Simulation summary

When a sodium substitutional on cadmium next to a tellurium vacancy defect in zinc-blende cadmium telluride (space group F-43m, #216) (charge -1, atom: Na with 3 Te at 3.04 to 3.07 Å and 2 Cd at 3.53 Å, part of the defect) is calculated with HSE06 ΔSCF on r2SCAN geometries (remark: such values missed their lab check, which had only other elements), the Na 1s XPS chemical shift vs. Na on the Cd site (q = -1) is 0.94 eV.